DFT results

MgZn2WN4 (I-42m, No. 121) by DFT (r2SCAN) => vibrational Helmholtz energy A_vib at 50 K 72 meV atom⁻¹, vibrational Helmholtz energy A_vib at 100 K 70 meV atom⁻¹, vibrational Helmholtz energy A_vib at 200 K 61 meV atom⁻¹, vibrational Helmholtz energy A_vib at 298 K 45 meV atom⁻¹, vibrational Helmholtz energy A_vib at 600 K -39 meV atom⁻¹, vibrational Helmholtz energy A_vib at 1000 K -205 meV atom⁻¹
LaCu3S3 (R-3, No. 148) by DFT (r2SCAN) => vibrational Helmholtz energy A_vib at 50 K 30 meV atom⁻¹, vibrational Helmholtz energy A_vib at 100 K 26 meV atom⁻¹, vibrational Helmholtz energy A_vib at 200 K 5 meV atom⁻¹, vibrational Helmholtz energy A_vib at 298 K -26 meV atom⁻¹, vibrational Helmholtz energy A_vib at 600 K -165 meV atom⁻¹, vibrational Helmholtz energy A_vib at 1000 K -408 meV atom⁻¹